DFT results

Calculations on orthorhombic Hf3B4 (Immm) with DFT (r2SCAN) yield an electrical resistivity along the a axis at 300 K of 9.1 micro-ohm cm, a resistivity ρ_b at T = 300 K of 18 micro-ohm cm and an electrical resistivity along the c axis at 300 K of 22 micro-ohm cm. With DFT (r2SCAN), we obtain for rhombohedral MoB3 (R-3m) an electrical resistivity along the a axis at 300 K of 19 micro-ohm cm and an electrical resistivity along the c axis at 300 K of 19 micro-ohm cm. Calculations on orthorhombic Y4Sb3Te (Pmmm) with PBEsol + SOC yield an electrical resistivity along the a axis at 300 K of 20 micro-ohm cm, a resistivity ρ_b at T = 300 K of 20 micro-ohm cm and an electrical resistivity along the c axis at 300 K of 21 micro-ohm cm. Calculations on orthorhombic MoPt2 (Immm) with PBEsol + SOC yield an electrical resistivity along the a axis at 300 K of 10 micro-ohm cm, a resistivity ρ_b at T = 300 K of 20 micro-ohm cm and an electrical resistivity along the c axis at 300 K of 32 micro-ohm cm.